Simulation summary

wurtzite Si0.5Ge0.5 (#186), (11-20) surface plane, film thickness: 5.9 Å, termination: H | DFT (r2SCAN) | electron affinity (EA): 2.8 eV
bcc Hg, (001) surface plane, film 9.4 angstroms in thickness | DFT (PBE) | electron affinity (EA): 4.2 eV
ordered Ga0.2Al0.8As (#44), (100) surface plane, film 8.1 angstroms in thickness | RPBE (remark: doubtful: the k-points may have missed a band edge, or a crossing of bands) | electron affinity (EA): 3.8 eV
GeSiN2O (P21), (100) surface, 9.7 Å film | DFT (PBE) | electron affinity (EA): 4.0 eV
BiNaS2 (#166), (11-20) surface plane, film 16.1 angstroms in thickness | revPBE+D3(BJ) | electron affinity (EA): 3.1 eV
Sc2InN3 (P-3m1), (10-10) surface, 11.1 Å film | DFT (r2SCAN) | electron affinity (EA): 3.3 eV
θ-Al2O3 (C2/m), (001) surface, 16.3 Å film | DFT (PBEsol) | electron affinity (EA): 3.7 eV [observed: Al2O3 (phase not stated): electron affinity 1.92 eV]
Zn2CdS3 (#119), (100) surface plane, film 5.9 angstroms in thickness | RPBE | electron affinity (EA): 3.7 eV
β-GaS, two-dimensional crystal, number of layers: 1 | DFT (r2SCAN) | electron affinity (EA): 3.7 eV
2H-SiC (#186), (11-20) surface plane, film thickness: 7.7 Å, termination: H | BLYP+D3 | electron affinity (EA): 1.7 eV
MoS2, iron atom occupying a molybdenum lattice site (Fe_Mo) in a sheet, 25% Fe substitution | DFT (PBE) | electron affinity (EA): 5.2 eV
anti-PbCl2-type Cs2Se, (001) surface plane, film 10.7 angstroms in thickness | DFT (LDA) | electron affinity (EA): 1.5 eV
Sn2TiS4Se2 (#8), two-dimensional crystal, number of layers: 1 | PBE+D3(BJ) (remark: doubtful) | electron affinity (EA): 5.7 eV
GaInSeTe (#8), two-dimensional crystal, 2 ML | DFT (r2SCAN) (remark: doubtful) | electron affinity (EA): 4.1 eV
wurtzite CdTe (#186), (11-20) surface plane, film 4.7 angstroms in thickness | DFT (PBEsol) | electron affinity (EA): 3.4 eV [observed: CdTe (zinc blende, F-43m): electron affinity 4.28 eV (300 K)]
galena (PbS) (Fm-3m), (110) surface, 10.6 Å film | hybrid DFT (HSE06) | electron affinity (EA): 4.1 eV [observed: PbS (Fm-3m): electron affinity 4.6 eV (300 K)]
3R-WS2 (#160), two-dimensional crystal, 3 ML | revTPSS (remark: doubtful) | electron affinity (EA): 4.0 eV
CaSrPBr, (110)-oriented film, slab thickness of about 9 Å, surface indexed in the ordered cell | hybrid DFT (HSE06) | electron affinity (EA): 2.3 eV
Te5Se (#5), (100) surface plane, film 17.6 angstroms in thickness | DFT (PBEsol) | electron affinity (EA): 4.5 eV
C (Fd-3m), (111) surface, 6.2 Å film, hydrogen-capped | DFT (PBEsol) | electron affinity (EA): 0.9 eV
Bi2Li9Sb (#71), (001) surface plane, film 7.0 angstroms in thickness | r2SCAN+D3(BJ) | electron affinity (EA): 3.4 eV
β-CsCl, (110) surface plane, film 17.5 angstroms in thickness | WC | electron affinity (EA): 0.6 eV
Hg3CdMgS5 (#44), (100) surface plane, film 6.2 angstroms in thickness | DFT (r2SCAN) | electron affinity (EA): 4.5 eV
SnHfO4 (#65), (010) surface plane, film 13.6 angstroms in thickness | DFT (PBE) | electron affinity (EA): 5.9 eV
beta-Si3N4 (#176), (0001) surface plane, film 5.9 angstroms in thickness | PBE0@PBE | electron affinity (EA): 3.1 eV [observed: Si3N4 (amorphous): electron affinity 2.1 eV]
zinc-blende BiTl, (110) surface plane, film 4.8 angstroms in thickness | DFT (r2SCAN) | electron affinity (EA): 3.9 eV
MgHg2S3 (P3m1), (11-20) surface, 4.1 Å film | DFT (PBEsol) | electron affinity (EA): 4.1 eV
BN (#187), two-dimensional crystal, 2 ML | optB86b-vdW (remark: doubtful) | electron affinity (EA): 1.7 eV [observed: BN (cubic, F-43m): electron affinity -0.3 eV]
GeSSe, two-dimensional crystal | hybrid DFT (HSE06) (remark: doubtful) | electron affinity (EA): 5.8 eV
CaLaAlO4 (I4mm), (100) surface, 9.3 Å film | DFT (r2SCAN) | electron affinity (EA): 1.4 eV
SnHfS4, (110)-oriented film, ~8 Å slab cut parallel to the {100} planes of the cubic parent structure | HSE06@PBE | electron affinity (EA): 4.9 eV
Cs2O, (11-20)-oriented film, ~8 Å thick | HSE06@PBE | electron affinity (EA): 1.3 eV